DFT-r2SCAN run on amorphous In-Ga-O with In:Ga = 1:1, O vacancy holding two H (charge +2) (remark: not checked against measurements; a learned potential made the glass; without the cell's charged background, about 0.2 eV higher per unit of positive charge; with the core hole its sign may differ; some sites aren't minima in HSE06) finished: average over 8 defect sites of the mean initial-state O 1s core-level binding-energy shift of non-hydroxyl O atoms within 4 Å of the defect, relative to the same atoms without the defect = 0.18 eV, minimum over 8 defect sites of the mean initial-state O 1s core-level binding-energy shift of non-hydroxyl O atoms within 4 Å of the defect, relative to the same atoms without the defect = 0.13 eV, initial-state O 1s core-level shift (CLS) in binding energy, averaged over non-OH O within a 4 Å radius of the defect versus the same atoms in the pristine host, highest among 8 defect sites = 0.29 eV
DFT-r2SCAN run on amorphous In-Zn-O with In:Zn = 1:2, O atom (bonded to 1 In and 3 Zn; 2.88 Å from the defect) at an O vacancy holding one H (charge -1; as H on metal; the missing O was bonded to 4 Zn; nearest metals Zn at 1.7 Å, Zn at 1.8 Å, Zn at 2.3 Å, Zn at 3.2 Å and Zn at 3.4 Å) (remark: not checked against measurements; a learned potential made the glass; it may ionize in a larger cell; metals trap two of the electrons, and in HSE06 such forms are almost never as stable as charge +1; includes a lasting rearrangement of the glass; without the cell's charged background, about 0.2 eV higher per unit of positive charge; with the core hole its sign may differ) finished: O 1s BE shift (initial state only) vs. mean O BE of the defect-free film = 0.38 eV, initial-state contribution to the O 1s binding energy shift, referenced to the same atom with no defect present = 0.09 eV
DFT-r2SCAN run on amorphous Ga-Zn-O with Ga:Zn = 1:5, O atom (bonded to 2 Ga and 1 Zn; 2.91 Å from the defect) at an O vacancy (charge 0; the missing O was bonded to 1 Ga and 2 Zn; nearest metals Ga at 1.5 Å, Zn at 1.5 Å, Zn at 1.8 Å, Ga at 3.1 Å and Zn at 3.2 Å) (remark: not checked against measurements; a learned potential made the glass; with the core hole its sign may differ) finished: O 1s BE shift (initial state only) vs. mean O BE of the defect-free film = 0.08 eV, initial-state contribution to the O 1s binding energy shift, referenced to the same atom with no defect present = -0.15 eV
DFT-r2SCAN run on amorphous In-Ga-O with In:Ga = 1:5, O atom (bonded to 1 In and 2 Ga; 2.94 Å from the defect) at an O vacancy (charge +2; the missing O was bonded to 1 In and 2 Ga; nearest metals Ga at 2.2 Å, Ga at 2.4 Å, Ga at 2.8 Å, Ga at 2.8 Å and In at 2.9 Å) (remark: not checked against measurements; a learned potential made the glass; without the cell's charged background, about 0.2 eV higher per unit of positive charge; with the core hole its sign may differ) finished: O 1s BE shift (initial state only) vs. mean O BE of the defect-free film = 0.64 eV, initial-state contribution to the O 1s binding energy shift, referenced to the same atom with no defect present = 0.35 eV
DFT-r2SCAN run on amorphous Ga-Zn-O with Ga:Zn = 2:1, O atom (bonded to 1 Ga and 3 Zn; 3.44 Å from the defect) at an O vacancy holding two H (charge +2; as one H on metal and a hydroxyl; the missing O was bonded to 2 Ga and 1 Zn; nearest metals Zn at 1.7 Å, Ga at 1.8 Å, Ga at 3.1 Å, Ga at 3.3 Å and Ga at 3.3 Å) (remark: not checked against measurements; a learned potential made the glass; includes a lasting rearrangement of the glass; without the cell's charged background, about 0.2 eV higher per unit of positive charge; with the core hole its sign may differ) finished: O 1s BE shift (initial state only) vs. mean O BE of the defect-free film = -0.27 eV, initial-state contribution to the O 1s binding energy shift, referenced to the same atom with no defect present = 0.41 eV
DFT-r2SCAN run on amorphous In-Ga-O with In:Ga = 2:1, O atom (bonded to 3 In; 2.33 Å from the defect) at an O vacancy (charge +2; the missing O was bonded to 3 In and 1 Ga; nearest metals In at 2.4 Å, Ga at 2.5 Å, In at 2.5 Å, In at 2.6 Å and Ga at 3.3 Å) (remark: not checked against measurements; a learned potential made the glass; includes a lasting rearrangement of the glass; without the cell's charged background, about 0.2 eV higher per unit of positive charge; with the core hole its sign may differ) finished: O 1s BE shift (initial state only) vs. mean O BE of the defect-free film = -0.38 eV, initial-state contribution to the O 1s binding energy shift, referenced to the same atom with no defect present = 0.45 eV
DFT-r2SCAN run on amorphous In-Zn oxide (In:Zn = 5:1), O atom (bonded to 2 In and 2 Zn; 2.26 Å from the defect) at interstitial H (charge -1; as a hydroxyl; nearest metals Zn at 2.5 Å, Zn at 2.7 Å, In at 2.8 Å, In at 2.8 Å and In at 2.9 Å) (remark: not checked against measurements; a learned potential made the glass; it may ionize in a larger cell; metals trap two of the electrons, and in HSE06 such forms are almost never as stable as charge +1; without the cell's charged background, about 0.2 eV higher per unit of positive charge; with the core hole its sign may differ) finished: O 1s BE shift (initial state only) vs. mean O BE of the defect-free film = -0.06 eV, initial-state contribution to the O 1s binding energy shift, referenced to the same atom with no defect present = -0.01 eV
DFT-r2SCAN run on a-In–Ga–Zn–O with cation ratio In:Ga:Zn = 2:3:1, O atom (bonded to 1 In, 2 Ga and 1 Zn; 2.60 Å from the defect) at interstitial H (charge -1; as H on metal; nearest metals In at 1.9 Å, In at 1.9 Å, In at 2.8 Å, Ga at 3.0 Å and Ga at 3.1 Å) (remark: not checked against measurements; a learned potential made the glass; usually not the lowest form at this charge; includes a lasting rearrangement of the glass; without the cell's charged background, about 0.2 eV higher per unit of positive charge; with the core hole its sign may differ) finished: O 1s BE shift (initial state only) vs. mean O BE of the defect-free film = 0.11 eV, initial-state contribution to the O 1s binding energy shift, referenced to the same atom with no defect present = -0.20 eV
DFT-r2SCAN run on a-In–Ga–Zn–O with cation ratio In:Ga:Zn = 3:1:1, O atom (bonded to 1 In, 1 Ga and 2 Zn; 3.28 Å from the defect) at an O vacancy (charge 0; the missing O was bonded to 2 In and 2 Zn; nearest metals In at 1.6 Å, In at 1.8 Å, Zn at 2.3 Å, Zn at 2.5 Å and Zn at 3.2 Å) (remark: not checked against measurements; a learned potential made the glass; includes a lasting rearrangement of the glass; with the core hole its sign may differ) finished: O 1s BE shift (initial state only) vs. mean O BE of the defect-free film = 0.59 eV, initial-state contribution to the O 1s binding energy shift, referenced to the same atom with no defect present = 0.20 eV
DFT-r2SCAN run on amorphous In-Zn-O with In:Zn = 2:1, O atom (bonded to 3 In; 3.17 Å from the defect) at two interstitial H from a split H2 (charge 0; as one H on metal and a hydroxyl; the metals nearest to either H are Zn at 1.6 Å, Zn at 1.7 Å, In at 2.6 Å, Zn at 2.6 Å and In at 2.6 Å) (remark: not checked against measurements; a learned potential made the glass; with the core hole its sign may differ) finished: O 1s BE shift (initial state only) vs. mean O BE of the defect-free film = -0.23 eV, initial-state contribution to the O 1s binding energy shift, referenced to the same atom with no defect present = -0.05 eV
DFT-r2SCAN run on amorphous Ga-Zn-O with Ga:Zn = 1:2, O atom (bonded to 1 Ga and 2 Zn; 3.90 Å from the defect) at an O vacancy (charge +2; the missing O was bonded to 2 Ga and 1 Zn; nearest metals Zn at 2.8 Å, Ga at 2.9 Å, Ga at 3.0 Å, Zn at 3.0 Å and Ga at 3.3 Å) (remark: not checked against measurements; a learned potential made the glass; includes a lasting rearrangement of the glass; without the cell's charged background, about 0.2 eV higher per unit of positive charge; with the core hole its sign may differ) finished: O 1s BE shift (initial state only) vs. mean O BE of the defect-free film = -0.20 eV, initial-state contribution to the O 1s binding energy shift, referenced to the same atom with no defect present = 0.16 eV
DFT-r2SCAN run on amorphous Ga-Zn-O with Ga:Zn = 5:1, O atom (bonded to 3 Ga; 2.82 Å from the defect) at an O vacancy with one H 3.9 Å away (charge -1; as H on metal; the missing O was bonded to 2 Ga and 2 Zn; the metals nearest to the vacant site are Ga at 1.4 Å, Ga at 1.7 Å, Ga at 2.1 Å, Ga at 3.0 Å and Ga at 3.6 Å) (remark: not checked against measurements; a learned potential made the glass; metals trap two of the electrons; without the cell's charged background, about 0.2 eV higher per unit of positive charge; with the core hole its sign may differ) finished: O 1s BE shift (initial state only) vs. mean O BE of the defect-free film = 0.16 eV, initial-state contribution to the O 1s binding energy shift, referenced to the same atom with no defect present = -0.19 eV
DFT-r2SCAN run on a-In–Ga–Zn–O with cation ratio In:Ga:Zn = 5:1:6, O atom (bonded to 1 In, 1 Ga and 2 Zn; to 1 In, 1 Ga and 1 Zn without the defect; 2.50 Å from the defect) at an O vacancy (charge +2; the missing O was bonded to 4 Zn; nearest metals Zn at 2.0 Å, Zn at 2.1 Å, Zn at 2.1 Å, Zn at 2.3 Å and Ga at 3.3 Å) (remark: not checked against measurements; a learned potential made the glass; without the cell's charged background, about 0.2 eV higher per unit of positive charge; with the core hole its sign may differ) finished: O 1s BE shift (initial state only) vs. mean O BE of the defect-free film = 0.75 eV, initial-state contribution to the O 1s binding energy shift, referenced to the same atom with no defect present = 0.32 eV
DFT-r2SCAN run on a-In–Ga–Zn–O with cation ratio In:Ga:Zn = 3:2:1, O atom (bonded to 2 In and 2 Ga; 3.49 Å from the defect) at an O vacancy with one H 2.0 Å away (charge -1; as H on metal; the missing O was bonded to 3 In and 1 Ga; the metals nearest to the vacant site are Ga at 1.8 Å, In at 1.8 Å, In at 2.2 Å, In at 2.4 Å and Ga at 3.8 Å) (remark: not checked against measurements; a learned potential made the glass; it may ionize in a larger cell; metals trap two of the electrons, and in HSE06 such forms are almost never as stable as charge +1; without the cell's charged background, about 0.2 eV higher per unit of positive charge; with the core hole its sign may differ) finished: O 1s BE shift (initial state only) vs. mean O BE of the defect-free film = 0.32 eV, initial-state contribution to the O 1s binding energy shift, referenced to the same atom with no defect present = -0.05 eV
DFT-r2SCAN run on amorphous In-Ga oxide (In:Ga = 1:2), O atom (bonded to 1 In and 2 Ga; 2.09 Å from the defect) at an O vacancy holding two H (charge +2; as one H on metal and a hydroxyl; the missing O was bonded to 2 In and 1 Ga; nearest metals Ga at 1.9 Å, In at 2.7 Å, Ga at 3.0 Å, Ga at 3.2 Å and In at 3.4 Å) (remark: not checked against measurements; a learned potential made the glass; without the cell's charged background, about 0.2 eV higher per unit of positive charge; with the core hole its sign may differ) finished: O 1s BE shift (initial state only) vs. mean O BE of the defect-free film = 0.21 eV, initial-state contribution to the O 1s binding energy shift, referenced to the same atom with no defect present = 0.36 eV
DFT-r2SCAN run on a-In–Ga–Zn–O with cation ratio In:Ga:Zn = 1:3:6, O atom (bonded to 1 In, 2 Ga and 1 Zn; 3.63 Å from the defect) at interstitial H (charge -1; as H on metal; nearest metals Zn at 1.7 Å, Zn at 1.7 Å, Ga at 2.9 Å, Zn at 3.1 Å and Ga at 3.4 Å) (remark: not checked against measurements; a learned potential made the glass; usually not the lowest form at this charge; without the cell's charged background, about 0.2 eV higher per unit of positive charge; with the core hole its sign may differ) finished: O 1s BE shift (initial state only) vs. mean O BE of the defect-free film = 0.36 eV, initial-state contribution to the O 1s binding energy shift, referenced to the same atom with no defect present = 0.17 eV
DFT-r2SCAN run on non-crystalline InGaZnO₄, O atom (bonded to 2 In and 1 Ga; 3.02 Å from the defect) at an O vacancy holding one H (charge -1; as H on metal; the missing O was bonded to 3 In; nearest metals In at 1.7 Å, In at 1.8 Å, In at 2.2 Å, Zn at 3.1 Å and In at 3.2 Å) (remark: not checked against measurements; a learned potential made the glass; it may ionize in a larger cell; metals trap two of the electrons, and in HSE06 such forms are almost never as stable as charge +1; without the cell's charged background, about 0.2 eV higher per unit of positive charge; with the core hole its sign may differ) finished: O 1s BE shift (initial state only) vs. mean O BE of the defect-free film = -0.43 eV, initial-state contribution to the O 1s binding energy shift, referenced to the same atom with no defect present = -0.23 eV
DFT-r2SCAN run on amorphous In-Ga-Zn oxide (In:Ga:Zn = 4:1:1), O atom (bonded to 3 In; to 4 In without the defect; 3.64 Å from the defect) at an O vacancy holding one H (charge -1; as H on metal; the missing O was bonded to 4 In; nearest metals In at 1.6 Å, In at 2.0 Å, In at 2.3 Å, In at 2.7 Å and In at 3.8 Å) (remark: not checked against measurements; a learned potential made the glass; it may ionize in a larger cell; metals trap two of the electrons, and in HSE06 such forms are almost never as stable as charge +1; without the cell's charged background, about 0.2 eV higher per unit of positive charge; with the core hole its sign may differ) finished: O 1s BE shift (initial state only) vs. mean O BE of the defect-free film = -0.49 eV, initial-state contribution to the O 1s binding energy shift, referenced to the same atom with no defect present = -0.37 eV
DFT-r2SCAN run on a-In–Ga–Zn–O with cation ratio In:Ga:Zn = 1:2:1, O atom (bonded to 1 Ga and 2 Zn; 3.48 Å from the defect) at interstitial H (charge -1; as H on metal; nearest metals Zn at 1.6 Å, Ga at 1.8 Å, Ga at 2.6 Å, Ga at 3.2 Å and In at 3.2 Å) (remark: not checked against measurements; a learned potential made the glass; usually not the lowest form at this charge; includes a lasting rearrangement of the glass; without the cell's charged background, about 0.2 eV higher per unit of positive charge; with the core hole its sign may differ) finished: O 1s BE shift (initial state only) vs. mean O BE of the defect-free film = -0.95 eV, initial-state contribution to the O 1s binding energy shift, referenced to the same atom with no defect present = -0.52 eV
DFT-r2SCAN run on a-In–Ga–Zn–O with cation ratio In:Ga:Zn = 2:1:2, O atom (bonded to 3 In and 1 Zn; 2.53 Å from the defect) at an O vacancy with one H 2.1 Å away (charge -1; as H on metal; the missing O was bonded to 3 In and 1 Zn; the metals nearest to the vacant site are Zn at 1.7 Å, In at 1.7 Å, In at 2.1 Å, In at 2.6 Å and Zn at 3.6 Å) (remark: not checked against measurements; a learned potential made the glass; it may ionize in a larger cell; metals trap two of the electrons, and in HSE06 such forms are almost never as stable as charge +1; without the cell's charged background, about 0.2 eV higher per unit of positive charge; with the core hole its sign may differ) finished: O 1s BE shift (initial state only) vs. mean O BE of the defect-free film = -0.19 eV, initial-state contribution to the O 1s binding energy shift, referenced to the same atom with no defect present = -0.27 eV
DFT-r2SCAN run on non-crystalline Ga₂O₃, O atom (bonded to 3 Ga; 2.50 Å from the defect) at interstitial H (charge -1; as a hydroxyl; nearest metals Ga at 2.3 Å, Ga at 2.5 Å, Ga at 2.7 Å, Ga at 2.8 Å and Ga at 3.0 Å) (remark: not checked against measurements; a learned potential made the glass; metals trap two of the electrons; includes a lasting rearrangement of the glass; without the cell's charged background, about 0.2 eV higher per unit of positive charge; with the core hole its sign may differ) finished: O 1s BE shift (initial state only) vs. mean O BE of the defect-free film = -0.46 eV, initial-state contribution to the O 1s binding energy shift, referenced to the same atom with no defect present = 0.27 eV
DFT-r2SCAN run on a-In–Ga–Zn–O with cation ratio In:Ga:Zn = 2:1:3, O atom (bonded to 2 In, 1 Ga and 1 Zn; 2.81 Å from the defect) at an O vacancy with one H 3.6 Å away (charge -1; as H on metal; the missing O was bonded to 1 In, 2 Ga and 1 Zn; the metals nearest to the vacant site are Ga at 1.3 Å, In at 1.7 Å, Zn at 2.7 Å, Ga at 3.1 Å and Zn at 3.3 Å) (remark: not checked against measurements; a learned potential made the glass; metals trap two of the electrons, and in HSE06 such forms are almost never as stable as charge +1; without the cell's charged background, about 0.2 eV higher per unit of positive charge; with the core hole its sign may differ) finished: O 1s BE shift (initial state only) vs. mean O BE of the defect-free film = -0.09 eV, initial-state contribution to the O 1s binding energy shift, referenced to the same atom with no defect present = -0.34 eV
DFT-r2SCAN run on a-In–Ga–Zn–O with cation ratio In:Ga:Zn = 5:1:3, O atom (bonded to 2 In and 1 Ga; 2.68 Å from the defect) at interstitial H (charge -1; as a hydroxyl; nearest metals In at 2.5 Å, In at 2.6 Å, In at 2.6 Å, Ga at 2.7 Å and Zn at 3.0 Å) (remark: not checked against measurements; a learned potential made the glass; it may ionize in a larger cell; metals trap two of the electrons, and in HSE06 such forms are almost never as stable as charge +1; without the cell's charged background, about 0.2 eV higher per unit of positive charge; with the core hole its sign may differ) finished: O 1s BE shift (initial state only) vs. mean O BE of the defect-free film = -0.25 eV, initial-state contribution to the O 1s binding energy shift, referenced to the same atom with no defect present = -0.42 eV
DFT-r2SCAN run on amorphous In-Zn-O with In:Zn = 1:5, O atom (of a hydroxyl; neighbours Zn at 1.96 Å (which has 3 O), Zn at 2.02 Å (4 O), Zn at 2.04 Å (4 O); H at 1.026 Å; 1.03 Å from the defect) at an O vacancy holding two H (charge +2; as one H on metal and a hydroxyl; the missing O was bonded to 4 Zn; nearest metals Zn at 1.7 Å, Zn at 2.0 Å, Zn at 2.2 Å, Zn at 2.6 Å and In at 3.1 Å) (remark: not checked against measurements; a learned potential made the glass; includes a lasting rearrangement of the glass; without the cell's charged background, about 0.2 eV higher per unit of positive charge; with the core hole its sign may differ) finished: O 1s BE shift (initial state only) vs. mean O BE of the defect-free film = 0.52 eV, initial-state contribution to the O 1s binding energy shift, referenced to the same atom with no defect present = 0.87 eV